{"formula": "amorphous InGaZnO4", "case": "O atom (neighbours Ga at 1.88 Å (which has 4 O), Zn at 1.97 Å (4 O), In at 2.06 Å (4 O); 2.78 Å from the defect) at an O vacancy (charge +2; the missing O was bonded to 3 In and 1 Ga; nearest metals Ga at 2.1 Å, In at 2.3 Å, In at 2.4 Å, In at 2.5 Å and Zn at 3.1 Å)", "xc": "r2SCAN meta-GGA", "remark": "not checked against measurements; a learned potential made the glass; includes a lasting rearrangement of the glass; without the cell's charged background, about 0.2 eV higher per unit of positive charge; with the core hole its sign may differ", "O 1s XPS binding energy shift (initial-state approximation) referenced to the mean of all O sites in the defect-free film [eV]": 0.46, "initial-state oxygen 1s core-electron binding energy minus that of the same atom without the defect [eV]": 0.73}